Calculated properties

At the r2SCAN with spin-orbit coupling, by independent particles and with the shift to HSE06's gap level, monoclinic Tl(BF₄)F₂ (P2₁, No. 4) (gap: HSE06, wavelength: 589, thickness: 500) shows a polarization anisotropy of the absorption onset with spin-orbit coupling of 0.30 eV, an α_SOC(589 nm) of 0.00 per μm, an upper limit of solar power conversion efficiency (PCE) for a 500 nm film with SOC included of 0.0 %, a high-frequency dielectric constant in the independent-particle approximation with spin-orbit coupling of 2.43 and a SOC-corrected Abbe value of 33.8.